At the rev-vdW-DF2 level, the reaction Ru(Me-amd)2(CO)2* → Ru(Me-amd)2(CO)* + CO* on Ru(10-15) precovered with 10.6 B per nm² (1.69 nm² cell, Me-amd: N,N'-dimethylacetamidinate) (remark: this method missed its lab check on clean surfaces' barriers; the surface itself rearranges; a bond is so stretched that an adsorbate may be little more than its pieces; the barrier may be far too high, as the path may not begin at the reactant's lowest pose; the saddle has no imaginary mode on a rigid slab; the search may have missed a lower arrangement of the layer) shows an activation barrier from the adsorbed reactant of 0.34 eV.
At the rev-vdW-DF2 level, the reaction Si2H6* → SiH3SiH2* + H* on Si-terminated CoSi2(111) precovered with 3.4 acac per nm² (1.49 nm² cell, acac: acetylacetonate) (remark: this method missed its lab check on clean surfaces' barriers; the layer has a lower arrangement that the search missed; the surface itself rearranges; the layer rearranges into a higher form than its reference, and a lower one may exist) shows an activation barrier from the adsorbed reactant of 0.99 eV and an energy of the transition state relative to the gas-phase reactant of 0.73 eV.
According to rev-vdW-DF2, the elementary step CH3CH(CH2)OH* + * → CH3C(CH2)OH* + H* on W(110) (remark: this method missed its lab check) has an activation barrier from the adsorbed reactant of 0.25 eV.
According to RPBE//rev-vdW-DF2, the reaction Ir(MeCp)(cod)* → Ir(cyclo[CCH2CH2CHCHCH2CH2CH])(MeCp)* + H* on Ir(111) precovered with 5.6 CO per nm² (1.61 nm² cell, cod: 1,5-cyclooctadiene) (remark: the reactant is unbound in this method, so this means little) has an activation barrier from the adsorbed reactant of 1.50 eV.